First-principles data

HCOOH adsorbed on Ru(101̄5) precovered with 2,4-dimethylpentadienyl at 1.2 per nm², 1.69 nm² cell, dmpd: 2,4-dimethylpentadienyl by rev-vdW-DF2 (remark: this method missed its lab check on clean surfaces; an adsorbed state may be short-lived; the clean surface's cell may differ in width) → change in adsorption energy from the clean surface (positive if weaker) 0.07 eV
SiH(CH₃)₃ adsorbed on the Mo(110) surface precovered with 5.3 × 10^14 I atoms/cm², simulation cell of 1.12 nm² in the surface plane by RPBE//rev-vdW-DF2 (remark: the same calculation in rev-vdW-DF2 missed its lab check on clean surfaces; an adsorbed state may be short-lived; it may split as it lands) → change in adsorption energy from the clean surface (positive if weaker) -0.24 eV